Simulation summary

SCAN gives Ba3 S2 Se1 in P-6m2, No. 187 a formation enthalpy of -2.4 eV atom⁻¹.
DFT-PBE predicts that zincblende GaP in F-43m, No. 216 has a formation enthalpy of -0.4 eV atom⁻¹. Experiment gives it a formation enthalpy of -102.5 kJ/mol (zincblende, 300 K).
WC predicts that Cs2FBr in Fm-3m has a formation enthalpy of -2.3 eV atom⁻¹.
DFT-PBEsol gives PtNi3TiSi in P3m1 a formation enthalpy of -0.5 eV atom⁻¹.
PET-OMat-S (machine-learned potential) gives Ga1 N4 P1 Sr2 in P4mm, No. 99 a formation enthalpy of -0.5 eV atom⁻¹.
PBE+U gives Co1 Cr8 O16 Zn3 in C222, No. 21 a formation enthalpy of -2.2 eV atom⁻¹.
SevenNet-0 (machine-learned potential) gives Ba2 O6 Ti1 Zr1 in P4mm, No. 99 a formation enthalpy of -3.2 eV atom⁻¹.
PET-OMat-S (machine-learned potential) gives Co3 Fe1 Ge1 Si3 in R3, No. 146 a formation enthalpy of -0.5 eV atom⁻¹.
TPSS gives Nb1 Si4 Ta1 Ti2 in Pmmm, No. 47 (remark: doubtful: it includes the strain energy of another functional's geometry) a formation enthalpy of -0.5 eV atom⁻¹.
PBE+D3(BJ) gives Al1 B2 Sb3 in P-6m2, No. 187 a formation enthalpy of 0.6 eV atom⁻¹.
PW91 predicts that C7 Si1 in P3m1, No. 156 (remark: doubtful: it includes the strain energy of another functional's geometry) has a formation enthalpy of 0.4 eV atom⁻¹.
DFT (r2SCAN) gives HfTiN2 in P4/nmm a formation enthalpy of -1.9 eV atom⁻¹.
PET-OMAD-S+D3(BJ) (machine-learned potential) predicts that Ge1 I6 Rb2 Sn1 in P4/mmm, No. 123 has a formation enthalpy of -1.1 eV atom⁻¹.
DFT-PBE predicts that Ba2 O6 Pb1 Ti1 in Fm-3m, No. 225 has a formation enthalpy of -2.4 eV atom⁻¹.
SevenNet-l3i5 (machine-learned potential) gives SrPbZrTiO6 in Pm a formation enthalpy of -2.8 eV atom⁻¹.
DFT-PBEsol predicts that Hf2TiCN2 in Pm has a formation enthalpy of -1.7 eV atom⁻¹.